crystal & symmetry & functional & remark & magnetic moment [μB per atom] \\
\hline
rhombohedral Er$_2$ZnSe$_4$ & R$\bar{3}$m, No. 166 & DFT-r2SCAN & 4f moments left out & 0.00 \\
tetragonal Pt$_5$Ag$_2$In & P4/mmm, No. 123 & DFT-r2SCAN & - & 0.00 \\